crystal & case & method & average in-plane Young's modulus Y$_{2D}$ [N/m] & enthalpy of mixing from the two-dimensional end members InTe and GaTe of the same structure type [meV per atom] \\
\hline
ordered In$_{0.5}$Ga$_{0.5}$Te & nanosheet & SevenNet-0 (machine-learned potential) & 33.94 & 15.92 \\